Simulation summary

amorphous Sb20Ag7Se50Te23 by r2SCAN+rVV10 (remark: a learned potential made the glass) -> dens. 5.518 g/cm3, Young's modulus (Y) 20.4 GPa, average bond distance 2.677 Å, formation energy -0.0440 eV atom⁻¹
amorphous Co9B by r2SCAN (remark: a learned potential made the glass) -> dens. 8.666 g/cm3, mean coordination number 12.4, average bond distance 2.453 Å, formation energy 0.0811 eV atom⁻¹
amorphous Hf16.7Ti14Zr2.7O66.7 by r2SCAN+rVV10 (remark: a learned potential made the glass) -> dens. 6.893 g/cm3, Young's modulus (Y) 126 GPa, avg. CN of cations 6.13, average bond distance 2.045 Å, formation energy -3.54 eV atom⁻¹
amorphous Lu13.7Hf13.1Ta7.6O65.6 by r2SCAN+rVV10 (remark: a learned potential made the glass) -> dens. 9.013 g/cm3, Young's modulus (Y) 123 GPa, avg. CN of cations 6.24, average bond distance 2.133 Å, formation energy -3.59 eV atom⁻¹